Computed values

Rb2ScUSe4 in P2/m was studied in r2SCAN+rVV10, where its formation energy from the elements equals -1.72 eV/atom.

cubic double perovskite Sr2MgTeO6 in Fm-3m was studied in r2SCAN meta-GGA, where its formation energy from the elements equals -2.54 eV/atom.

Within r2SCAN+rVV10, Cs3Tb2DyTe6 in C2/m is found to have a formation energy from the elements of -1.67 eV/atom.

Within r2SCAN meta-GGA, Ba2Zn4Ga in P21/m is found to have a formation energy from the elements of -0.26 eV/atom.

Within r2SCAN+U, Li2MnGe3O8 in R-3m is found to have a formation energy from the elements of -2.04 eV/atom.

Within r2SCAN meta-GGA, MoPd2Si3 in Pmc21 is found to have a formation energy from the elements of -0.50 eV/atom.

Within r2SCAN meta-GGA, ScBe13 in Fm-3c is found to have a formation energy from the elements of -0.17 eV/atom.

Within r2SCAN meta-GGA, DyNiP in P63/mmc is found to have a formation energy from the elements of -1.35 eV/atom.

C4H4CaO6 in C2/c was studied in r2SCAN+rVV10, where its formation energy from the elements equals -1.26 eV/atom.

Within r2SCAN meta-GGA, ScB9N in R-3m is found to have a formation energy from the elements of -0.55 eV/atom.

Y2Pd4AuGe3 in P-4m2 was studied in r2SCAN meta-GGA, where its formation energy from the elements equals -0.74 eV/atom.

TlAgTeO3 in Iba2 was studied in r2SCAN+rVV10, where its formation energy from the elements equals -0.84 eV/atom.

Within r2SCAN meta-GGA, Ca6Ag5Au in Cmmm is found to have a formation energy from the elements of -0.37 eV/atom.

Sr2Ni3RhGe4 in P-4m2 was studied in r2SCAN meta-GGA, where its formation energy from the elements equals -0.55 eV/atom.

Within r2SCAN meta-GGA, LaRuIn2 in Cmcm is found to have a formation energy from the elements of -0.52 eV/atom.

Within r2SCAN meta-GGA, Hf3Au4Si2 in P-62m is found to have a formation energy from the elements of -0.57 eV/atom.

Rb2NbS3 in P-1 was studied in r2SCAN+rVV10, where its formation energy from the elements equals -1.42 eV/atom.

Within r2SCAN meta-GGA, Na6SbO5I in F-43m is found to have a formation energy from the elements of -1.62 eV/atom.

Mg8Ag6In in R-3 was studied in r2SCAN meta-GGA, where its formation energy from the elements equals -0.11 eV/atom.

Within r2SCAN meta-GGA, Ti4CrRu3 in P4/mmm is found to have a formation energy from the elements of -0.62 eV/atom.

Within r2SCAN+rVV10, Sr2HfTe4 in Pbam is found to have a formation energy from the elements of -1.50 eV/atom.

Within r2SCAN+rVV10, Sr3AsN in Pnma is found to have a formation energy from the elements of -1.14 eV/atom.

RbK2MoO4 in Fmm2 was studied in r2SCAN+U, where its formation energy from the elements equals -1.96 eV/atom.

Within r2SCAN+rVV10, C14H16CuF6N8O6S2 in P-1 is found to have a formation energy from the elements of -0.50 eV/atom.

CoNiPd2 in P4/mmm was studied in r2SCAN meta-GGA, where its formation energy from the elements equals 0.03 eV/atom.

Within r2SCAN meta-GGA, VMnRuAl in F-43m is found to have a formation energy from the elements of -0.46 eV/atom.

Cm2SeF4 in R-3m was studied in r2SCAN meta-GGA, where its formation energy from the elements equals -3.76 eV/atom.

Mg4Bi2N in I4/mmm was studied in r2SCAN meta-GGA, where its formation energy from the elements equals -0.48 eV/atom.

Within r2SCAN+rVV10, Tl2NpCl6 in P21/c is found to have a formation energy from the elements of -1.81 eV/atom.

Within r2SCAN+rVV10, Tl3LaTb2Te6 in C2/m is found to have a formation energy from the elements of -1.27 eV/atom.

InUF6 in Fm-3m was studied in r2SCAN+U, where its formation energy from the elements equals -3.27 eV/atom.

Within r2SCAN+rVV10, KGe2Cl6 in C2/m is found to have a formation energy from the elements of -1.24 eV/atom.